First-principles data

We ran r²SCAN + harmonic transition-state theory on N_i diffusion in iridium monosilicide (Pnma) (in the fastest direction, along [010], under 1 bar of N2, as if the solution stayed dilute and no compound formed) (remark: not checked against measurements; reaching this path from the most stable site may cost more) and found that its log10 permeability in atoms/(m·s) at 100 °C is -22.9, its log10 permeability in atoms/(m·s) at 400 °C is -4.8 and its log10 permeability in atoms/(m·s) at 800 °C is 3.6.

We ran r²SCAN on r²SCAN+rVV10 geometries on a free-standing (11-20) film of 10 cation layers cut from wurtzite (P63mc) ZnO (with 1 NH3 taken up on each face per 29 Å² cell) (remark: not checked against measurements; sensitive to the arrangement of H) and found that its size of the vacuum-level shift from one face to the other is 0.00 eV.